Calculated properties

[r2SCAN+rVV10] C6H21Cl3N2 (P21): calculated band gap = 6.09 eV